compound, case, method, remark, electric quadrupole interaction constant C_Q(⁶⁷Zn) [MHz]
non-crystalline InGaZnO₄, "Zn atom (bonded to 4 O; 3.55 Å from the defect) at interstitial H (charge +1; as a hydroxyl; nearest metals Zn at 2.4 Å, Zn at 2.5 Å, Zn at 2.6 Å, In at 2.7 Å and Zn at 2.9 Å)", LAK on r²SCAN geometries, such values missed their lab check; a learned potential made the glass; includes a lasting rearrangement of the glass, -11.0